Simulation summary

Ca3RhBi3 in Cmce was studied in r2SCAN, where its net moment equals 0.00 μB/atom. Cu3VO6 in P-1 was studied in r2SCAN, where its calculated least direct gap equals 0.76 eV. tetragonal Sr₂Zn₄Mn₂As₂Te₅ in I4̄m2, No. 119 was studied in HSE06, where its calculated band gap equals 1.66 eV. triclinic TiGeMoS₄ in P1̄, No. 2 was studied in r²SCAN+rVV10, where its density equals 4.07 g/cm³, its energy above competing phases equals 151 meV/atom and its cohesive energy equals 4.82 eV/atom. Sc2O3 in Cm was studied in r2SCAN, where its calculated band gap equals 4.46 eV. When Sc2O3 (cubic, Ia-3) is measured, the band gap is 6.0 eV. Ba4Be4Si19 in R3c was studied in r2SCAN, where its volume equals 20.0 Å³/atom. Within r2SCAN, the monoclinic PtMoO₅ (1 0 2̄) surface in P2₁/c, No. 14 is found to have an ionization energy of 7.47 eV. the triclinic Ga₂V₅S₈ (0 1 2) surface in P1, No. 1 was studied in r2SCAN, where its surface energy equals 0.68 J/m2. Within r²SCAN+U, cubic Cu₃TcO₄ in P4̄3m, No. 215 is found to have a gain of the lowest order found, collinear or not, over the try's own of 0.0 meV per magnetic atom, a gain of a non-collinear order with the crystal held of 0.0 meV per magnetic atom, a gain of a non-collinear order over the lowest collinear one of 0.0 meV per magnetic atom, a gain of a non-coplanar order over the lowest flat or collinear one of 0.0 meV per magnetic atom, a lead of the lowest order, collinear or not, over parallel spins of 17 meV per magnetic atom and a magnetisation with spins free to turn of 0.00 T. tetragonal Li₂FeF₄ in I4/m, No. 87 was studied in r²SCAN+U, where its largest atomic moment equals 3.45 μB, its magnetisation equals 0.00 T and its lead of parallel spins over the best other order equals -1 meV per magnetic atom. Within r2SCAN, orthorhombic copper zirconate in Pnma, No. 62 is found to have a density of 6.45 g/cm³, an energy above competing phases of 153 meV/atom and a cohesive energy of 6.02 eV/atom. monoclinic Gd₅Ru₂O₁₂ in C2/m, No. 12 was studied in r2SCAN, where its density equals 7.59 g/cm³, its energy above competing phases equals -27 meV/atom and its cohesive energy equals 6.44 eV/atom.